Computed values

Crystal & Space group & System & Functional & Remark & Result \\
\hline
AlMgGeN3 & Cc, No. 9 & - & DFT-r2SCAN & - & volume 11 Å³/atom \\
SnAlCr2Ti4 & P-4m2, No. 115 & element: Al, hole: whole & r²SCAN, with a whole hole & - & cross-section at the first peak of the Al K edge with a whole hole 0.283 Mb \\
Sn2MgY3 & P2_1/m, No. 11 & - & DFT-r2SCAN & the magnetic order is undecided & largest atomic moment 0.23 μB; magnetisation 0.08 T; size of the spin polarisation at Fermi level 54 %; lead of parallel spins over the best other order 1 meV per magnetic atom \\
BiY2O5 & P-1, No. 2 & - & r²SCAN+rVV10 & - & density 6.74 g/cm³; energy above competing phases 16 meV/atom; cohesive energy 6.10 eV/atom \\